First-principles data

According to rev-vdW-DF2, the surface reaction CH3OH_ads → CH3O_ads + H_ads on Mo(110) with 6.2 × 10¹⁴ cm⁻² of preadsorbed I (1.12 nm² cell) has a O-H distance in the transition state (breaking bond) of 1.18 Å, a magnitude of the transition state's imaginary frequency (rigid slab) of 1037 cm-1, a net Bader charge on the adsorbate in the transition state of -0.37 e and a zero-point correction to the forward barrier of -0.18 eV. At the r²SCAN level, an O atom (bonded to 2 In and 2 Zn; 3.14 Å from the defect) at interstitial H (charge +1; as a hydroxyl; nearest metals Zn at 2.3 Å, Zn at 2.4 Å, Zn at 2.5 Å, In at 2.6 Å and Zn at 2.7 Å) in amorphous InZnO_x (In/Zn = 1/2) (remark: such values missed their lab check; a learned potential made the glass; includes a lasting rearrangement of the glass) shows a quadrupole coupling C_Q of ¹⁷O of 2.54 MHz and a field-gradient asymmetry η of 0.42. At the PBEsol on r2SCAN geometries level, an extra Hf atom in amorphous Ni60Nb40 (relaxed from the largest voids, mean over sites) (remark: not checked against measurements; a learned potential made the glass) shows a solution energy (against bulk Hf) of 0.64 eV and a solution energy at the easiest hop's saddle (against bulk Hf) of 2.59 eV. At the RPBE on r2SCAN+rVV10 geometries level, the Pt(111)/wz-AlN(0001)/Pt(111) heterostructure under short-circuit conditions (8 cation planes thick, fcc Pt strained to fit the film, abrupt single-domain model, with 1/3 H added for each outermost cation at its top interface, polarized toward the top interface) (remark: not checked against measurements; an electrode reconstructed; an electrode reconstructed in the reference capacitor) shows a shift of the top interface's electron barrier from the stoichiometric interface's of -0.08 eV. At the r2SCAN ΔSCF on r2SCAN+rVV10 geometries level, a C atom (bonded to 2 H, N and C; C-N 1.50 Å, C-C 1.52 Å) of intact adsorbed Hf(NEtMe)4 on pristine (0001) facet of β-phase Si3N4 (coverage 0.67 per nm²) (remark: not checked against measurements; the surface is metastable, as it has a lower form; partly dissociated, with a bond stretched by over 18%) shows a core-level C 1s binding-energy shift (relative to C bonded to 2 H, N and C in gaseous Hf(NEtMe)4) of -0.20 eV, an initial-state part of the C 1s shift (relative to C bonded to 2 H, N and C in gaseous Hf(NEtMe)4) of 0.95 eV and a final-state (screening) part of the C 1s shift (relative to C bonded to 2 H, N and C in gaseous Hf(NEtMe)4) of -1.15 eV. According to RPBE//r2SCAN+rVV10, the etch step (*Ge)(*GeH)GeF2 + H2O(g) → (*GeH)GeF2(OH) + *GeH (H2O breaking the Ge-Ge back bond; once the site has reacted with 1 HF) on Ge(110), with one H on each top Ge atom (1.36 nm² cell) (remark: r2SCAN+rVV10 missed its lab check on barriers; a higher saddle may lie on the way; the saddle covers only part of the step) has an activation barrier (from the adsorbed state) of 0.82 eV, a transition-state energy (relative to the separated reactants) of 0.88 eV, a reverse barrier of 1.09 eV and an overall barrier (largest rise from any state to a later one) of 0.88 eV. At the r²SCAN level, an In atom (bonded to 6 O; to 5 O without the defect; 3.42 Å from the defect) at an O vacancy holding two H (charge +2; as one H on metal and a hydroxyl; the missing O was bonded to 3 In; nearest metals In at 2.2 Å, In at 2.3 Å, In at 2.4 Å, In at 3.2 Å and In at 3.2 Å) in amorphous In2O3 (remark: such values missed their lab check, which had only other elements; a learned potential made the glass) shows a quadrupole coupling C_Q of ¹¹⁵In of 286 MHz and a field-gradient asymmetry η of 0.63. According to r²SCAN, a pair made of substitutional C on the S site and the S vacancy in tungstenite (WS2) (space group P63/mmc) (2H polytype, at the measured lattice, charge 0, C3v symmetry, local vibrational mode: the 2nd highest of 2) has a harmonic wavenumber of 556 cm-1 and a harmonic wavenumber (¹³C in place of ¹²C at the defect's C) of 537 cm-1. At the PBEsol on HSE06 geometries level, a pair made of substitutional Sc on the Hf site and substitutional Si on the Hf site in orthorhombic HfO2 (space group Pca21) (charge 0, spin 1/2, about C1 symmetry, nucleus: O with 1 Si at 1.77 Å, 1 Sc at 2.57 Å and 1 Hf at 2.65 Å, with the most spin) (remark: a lower, rearranged state exists; the electron may be partly the host's own) shows an isotropic ¹⁷O hyperfine coupling a of -29.0 MHz, an axial ¹⁷O hyperfine coupling b (A∥ = a + 2b) of -96.7 MHz, a quadrupole coupling eQVzz/h of ¹⁷O of -8.88 MHz and a net spin on the atom (in its Voronoi cell) of 0.634 electrons. At the RPBE ΔSCF on r2SCAN+rVV10 geometries level, a C atom (in C2H6Pt; bonded to 3 H and Pt, and to Ni of the surface) of reacted Pt(MeCp)Me3 (split into C2H6Pt (on Ni and Si), C6H7 (on Ni and Si) and CH3 (on Si)) on bare NiSi (010) substrate (Pnma axes, b < a, c) (coverage 0.89 per nm²) (remark: its lab check passed, but had no case like this; the thin slab distorts; the surface is metastable, as it has a lower form; other products may be lower) shows a core-level C 1s binding energy (from the Fermi level, calibrated to one measured line) of 283.46 eV. At the r²SCAN level, an In atom (with a share of the trapped electrons; neighbours O at 2.11, 2.15 and 2.17 Å; nearest metal Zn at 2.52 Å; 1.65 Å from the defect) at an O vacancy with one H 3.5 Å away (charge -1; as H on metal; the missing O was bonded to 1 In and 3 Zn; the metals nearest to the vacant site are In at 1.6 Å, Zn at 1.9 Å, Zn at 2.6 Å, Zn at 2.6 Å and Zn at 3.0 Å) in amorphous In-Zn oxide (In:Zn = 1:5) (remark: such values missed their lab check, which had only other elements; a learned potential made the glass; metals trap two of the electrons, and in HSE06 such forms are almost never as stable as charge +1; includes a lasting rearrangement of the glass) shows a quadrupole coupling C_Q of ¹¹⁵In of -454 MHz and a field-gradient asymmetry η of 0.34. At the harmonic transition-state theory on optB88-vdW//rev-vdW-DF2 level, the reaction Ni(CH2CHCH2)(Cp)* → Ni(CH2CCH2)(Cp)* + H* on Ni-terminated δ-Ni2Si(100) (axes b < a < c) precovered with 4.8 I per nm² (1.05 nm² cell) (remark: the same calculation in rev-vdW-DF2 missed its lab check on clean surfaces' barriers; the barrier may be too high, as the path starts above the reactants' lowest state; the layer rearranges into a higher form than its reference, and a lower one may exist; a lower path may have been missed; any barrier to entering the layer is left out; may be too fast, as any rise to the separated fragments isn't counted) shows a log10 of the reaction probability per collision from the gas (300 °C, if the layer doesn't block it) of -5.6.